DFT results

[DFT-r2SCAN] Ti2Cu3Al [Cmmm, orthorhombic], (010) facet, 12.7 Å slab: density of states within about 0.2 eV of the Fermi level = 0.601 states/eV per atom, spin polarisation near the Fermi level = 15.29 %, largest spin moment on one atom = 0.666 μB
[DFT-r2SCAN] SrIr2Ge2 [I4/mmm, tetragonal], (100) facet, 6.3 Å slab (remark: doubtful): density of states within about 0.2 eV of the Fermi level = 0.475 states/eV per atom
[PBEsol+DMFT] Ti2FeCoSb2 [R3m], (11-20) surface, 6.2 Å film: largest lasting moment of a d shell in the paramagnet = 1.331 μB, largest instantaneous moment of a d shell = 2.061 μB, mass enhancement of the quasiparticles = 2.053
[rMS-RPBEl] Ba2InGaO5 [Ima2, orthorhombic], Ga-site Hg, substituted fraction x = 1/4 (remark: doubtful: the moment doesn't fit the electron count, so bands are partly filled on this k-mesh): computed widest gap near the Fermi level = 1.761 eV, computed gap between filled and empty levels = 0.000 eV
[vdW-DF2] Ba2SrCaTe4 [P2/m, monoclinic], Te-site As (next to 3 Ba, 2 Ca and 1 Sr), dopant: As, 12.5%: net spin moment of the cell = 0.905 μB, largest spin moment on one atom = 0.583 μB
[DFT-r2SCAN] La4YGa5 [P4/mmm, tetragonal], (110) facet, 5.2 Å slab: work function = 2.8 eV
[r2SCAN+rVV10] ZrCuAl2 [C2/m, monoclinic], neutral Cu on the Al site, 36-atom host supercell: density of states within about 0.4 eV of the Fermi level = 0.385 states/eV per atom
[MACE-MPA-0 (machine-learned potential)] Sr2Pd2Ga [C2/c, monoclinic]: energy of formation = -0.7 eV/atom
[SG4] Y2Sc2In2O [I4/mmm], W substituting for Sc, 25% W (remark: doubtful: the average over energy may be far from the value at the Fermi level itself, and can even change the other way): density of states within about 0.4 eV of the Fermi level = 0.632 states/eV per atom
[DFT-PBEsol] Sr3Ag8In3 [C2/m, monoclinic], neutral In monovacancy (next to 6 Ag and 2 In), 28 atoms per supercell, pure elements as reference: defect formation energy = 1.1 eV
[DFT-HSE06] TiWO5 [Cm, monoclinic]: energy of formation = -2.5 eV/atom
[HSE06+D3(BJ)] WV3Se8 [Cm, monoclinic]: net moment = 0.2 μB/atom
[DFT (LDA)] CsS3 [P-1, triclinic], (010) facet, 9.1 Å slab (remark: doubtful: it includes the strain energy of another functional's geometry): surface energy = 0.1 J/m2
[r2SCAN50] NaRhSe2 [R-3m, rhombohedral], neutral Rh on the Se site, 28-atom host supercell (remark: doubtful): computed widest gap near the Fermi level = 3.678 eV
[DFT-HSE06] CaMgSc4O8 [R3m], Ba substituting for Ca, 1 in 4: substitution energy = 3.3 eV
[N12] Fe2Al [I4/mmm, tetragonal], (101) facet, 13.6 Å slab: computed band gap = 0.0 eV
[DFT-r2SCAN] Mn2PtCu [F222, orthorhombic] (remark: not the ground state): lattice constant a = 5.384 Å, lattice constant b = 5.384 Å, lattice constant c = 7.824 Å, density = 10.79 g/cm³, mean distance to the nearest neighbour = 2.692 Å, mean distance from Cu to its 12 nearest neighbours = 2.717 Å
[rVV10] SnGeIn4Te8 [C2/m]: energy of formation = -0.2 eV/atom
[DFT (LDA)] CsMg2Cd2As3 [Pmmm], In substituting for Cd, 1 in 8 (remark: doubtful: it includes the strain energy of another functional's geometry): substitution energy = 0.4 eV
[BEEF-vdW] Os2B3 [P63/mmc, hexagonal], (10-10) facet, 10.1 Å slab: work function = 5.4 eV
[MEAM (force field)] FeCo8Ni3 [P-31m]: bulk modulus = 211 GPa
[DFT-PBEsol] BeMgGe2N4 [Ama2]: volume = 11 Å³/atom
[DFT-PBEsol] In2Ga3P4As [Cm, monoclinic]: volume = 23 Å³/atom
[PBEsol+DMFT] PdAuSb4 [P4/mmm]: largest lasting moment of a d shell in the paramagnet = 0.000 μB, largest instantaneous moment of a d shell = 0.728 μB, mass enhancement of the quasiparticles = 1.005
[DFT-HSE06] Mg2TaN3 [C2/c, monoclinic], N-site Se (next to 3 Mg and 2 Ta), substituted fraction x = 1/24: computed widest gap near the Fermi level = 2.477 eV, computed gap between filled and empty levels = 0.000 eV
[DFT-HSE06] PbSe2 [Pa-3, cubic], Se-site Cl, substituted fraction x = 1/16 (remark: doubtful: it includes the strain energy of another functional's geometry): substitution energy = -0.6 eV
[DFT-HSE06] NaBeAs [P63/mmc, hexagonal], neutral As monovacancy, 54 atoms per supercell, pure elements as reference (remark: doubtful: it includes the strain energy of another functional's geometry): defect formation energy = 5.1 eV
[DFT-HSE06] MnNi3 [I4/mmm], (100) surface, 5.3 Å film: net moment = 1.7 μB/atom
[DFT-PBEsol] Fe2Pt9Zn [P4/mmm, tetragonal], neutral Fe on the Pt site (site 1 of 4), 48 atoms per supercell, pure elements as reference: defect formation energy = 0.2 eV
[DFT-PBEsol] Ca2MgRh2 [P4/mbm], (100) surface, 13.9 Å film: work function = 3.0 eV
[DFT-r2SCAN] Pd8GaGe2 [Immm, orthorhombic], Pd-site Cd (next to 2 Ga, 2 Ge and 7 Pd), dopant: Cd, 12.5%: lattice constant a = 3.747 Å, lattice constant b = 7.473 Å, lattice constant c = 12.38 Å, mean distance from the doped site to its 11 nearest neighbours = 2.963 Å, change in volume per atom = 4.746 %
[DFT-r2SCAN] LaMnFeSi2 [I-4m2, tetragonal], (100) facet, 7.9 Å slab: work function = 3.8 eV